1. N at the coincidence-site interface joining Rh(111) to TiN(001), optimal segregation site, A = 1.00 nm² per solute, coincidence lattice of 16:11 surface meshes, azimuthal rotation 4.3°, TiN strained by 2.4% and -0.8%: r2SCAN meta-GGA (remark: an idealized interface, with no sites tried inside the TiN) shortest N-Rh distance from the solute 1.87 Å, shortest N-Ti distance from the solute 1.95 Å, shortest N-N distance from the solute 2.31 Å, Bader charge of the N solute -1.01 e, Voronoi volume of the N solute 8.7 Å³